{"formula": "ZrTi3Ge4Si4", "sg": "C2", "xc": "SCAN", "remark": "doubtful: it includes the strain energy of another functional's geometry", "heat of formation [eV/atom]": -0.48}
{"formula": "SnSiS4", "sg": "P2/m", "xc": "PBE+D3(BJ)", "heat of formation [eV/atom]": -0.56}